We ran DFT (PBEsol) on LaMoN2 [P4/mmm] and found that its orientation-averaged ρλ product is 11.93 10⁻¹⁶ Ω m², its basal-plane ρλ is 9.225 10⁻¹⁶ Ω m², its ρλ along the c-axis is 28.75 10⁻¹⁶ Ω m², its isotropic Poisson ratio (VRH) is 0.243, its vL (polycrystal) is 6.775 km s⁻¹ and its speed of sound (shear waves, polycrystal) is 3.945 km s⁻¹.
When Ni1 Ta1 [#123] (using the TaPd cell parameters) is calculated with DFT (PBEsol), the orientation-averaged ρλ product is 7.022 10⁻¹⁶ Ω m², the basal-plane ρλ is 6.566 10⁻¹⁶ Ω m² and the ρλ along the c-axis is 8.156 10⁻¹⁶ Ω m².
When As2 La1 Zr1 [#166] is calculated with DFT (PBEsol), the orientation-averaged ρλ product is 17.04 10⁻¹⁶ Ω m², the basal-plane ρλ is 16.56 10⁻¹⁶ Ω m², the ρλ along the c-axis is 18.10 10⁻¹⁶ Ω m², the isotropic Poisson ratio (VRH) is 0.265, the vL (polycrystal) is 5.033 km s⁻¹ and the speed of sound (shear waves, polycrystal) is 2.847 km s⁻¹.
When Ag1 Cu3 [#187] is calculated with DFT (PBEsol), the orientation-averaged ρλ product is 7.238 10⁻¹⁶ Ω m², the basal-plane ρλ is 6.965 10⁻¹⁶ Ω m², the ρλ along the c-axis is 7.855 10⁻¹⁶ Ω m², the isotropic Poisson ratio (VRH) is 0.356, the vL (polycrystal) is 4.689 km s⁻¹ and the speed of sound (shear waves, polycrystal) is 2.215 km s⁻¹.
When Al1 Ca2 Sr1 [#123] is calculated with DFT (PBEsol), the orientation-averaged ρλ product is 16.59 10⁻¹⁶ Ω m², the basal-plane ρλ is 18.77 10⁻¹⁶ Ω m², the ρλ along the c-axis is 13.47 10⁻¹⁶ Ω m², the isotropic Poisson ratio (VRH) is 0.222, the vL (polycrystal) is 4.281 km s⁻¹ and the speed of sound (shear waves, polycrystal) is 2.558 km s⁻¹.
When Hf1 In1 Ru2 [#123] is calculated with DFT (PBEsol), the orientation-averaged ρλ product is 12.00 10⁻¹⁶ Ω m², the basal-plane ρλ is 13.62 10⁻¹⁶ Ω m², the ρλ along the c-axis is 9.693 10⁻¹⁶ Ω m², the isotropic Poisson ratio (VRH) is 0.307, the vL (polycrystal) is 5.056 km s⁻¹ and the speed of sound (shear waves, polycrystal) is 2.668 km s⁻¹.
When Cu1 Ir1 [#129] is calculated with DFT (PBEsol), the orientation-averaged ρλ product is 9.660 10⁻¹⁶ Ω m², the basal-plane ρλ is 9.401 10⁻¹⁶ Ω m², the ρλ along the c-axis is 10.22 10⁻¹⁶ Ω m², the isotropic Poisson ratio (VRH) is 0.295, the vL (polycrystal) is 4.926 km s⁻¹ and the speed of sound (shear waves, polycrystal) is 2.656 km s⁻¹.
When As1 S1 Sc2 [#166] is calculated with DFT (PBEsol), the orientation-averaged ρλ product is 14.03 10⁻¹⁶ Ω m², the basal-plane ρλ is 14.46 10⁻¹⁶ Ω m², the ρλ along the c-axis is 13.24 10⁻¹⁶ Ω m², the isotropic Poisson ratio (VRH) is 0.233, the vL (polycrystal) is 6.452 km s⁻¹ and the speed of sound (shear waves, polycrystal) is 3.809 km s⁻¹.
When Cu3 Ta1 [#187] is calculated with DFT (PBEsol), the orientation-averaged ρλ product is 8.364 10⁻¹⁶ Ω m², the basal-plane ρλ is 7.203 10⁻¹⁶ Ω m², the ρλ along the c-axis is 12.34 10⁻¹⁶ Ω m², the isotropic Poisson ratio (VRH) is 0.385, the vL (polycrystal) is 4.314 km s⁻¹ and the speed of sound (shear waves, polycrystal) is 1.864 km s⁻¹.
We ran DFT (PBEsol) on TaRuNiCu [I-4m2] and found that its orientation-averaged ρλ product is 10.04 10⁻¹⁶ Ω m², its basal-plane ρλ is 13.08 10⁻¹⁶ Ω m², its ρλ along the c-axis is 6.852 10⁻¹⁶ Ω m², its isotropic Poisson ratio (VRH) is 0.348, its vL (polycrystal) is 5.251 km s⁻¹ and its speed of sound (shear waves, polycrystal) is 2.535 km s⁻¹.
We ran DFT (PBEsol) on Ba1 Ga1 Pd1 [#187] and found that its orientation-averaged ρλ product is 14.56 10⁻¹⁶ Ω m², its basal-plane ρλ is 13.73 10⁻¹⁶ Ω m², its ρλ along the c-axis is 16.58 10⁻¹⁶ Ω m², its isotropic Poisson ratio (VRH) is 0.422, its vL (polycrystal) is 3.070 km s⁻¹ and its speed of sound (shear waves, polycrystal) is 1.127 km s⁻¹.
When Ga1 V1 Zn2 [#123] is calculated with DFT (PBEsol), the orientation-averaged ρλ product is 16.51 10⁻¹⁶ Ω m², the basal-plane ρλ is 16.10 10⁻¹⁶ Ω m², the ρλ along the c-axis is 17.39 10⁻¹⁶ Ω m², the isotropic Poisson ratio (VRH) is 0.245, the vL (polycrystal) is 5.675 km s⁻¹ and the speed of sound (shear waves, polycrystal) is 3.297 km s⁻¹.